Compound & System & Method & Remark & Difference of the Ta 4f binding energy from that of gaseous TaF5 (the solid's counted from the Fermi level, and the gas's from the vacuum level) [eV] & Core-level Ta 4f binding-energy shift (relative to the mean line inside the electrode) [eV] \\
\hline
amorphous SiO2 between TaN(001) electrodes with 4.0 more O per nm² & Ta atom (bonded to 5 N at 2.15 to 2.29 Å and 2 Ta at 2.73 Å; in the electrode's outer plane) in a stack & LAK ΔSCF on r2SCAN geometries & atoms' shifts narrowly missed their lab check; one small model of the interface & -11.95 & -0.22 \\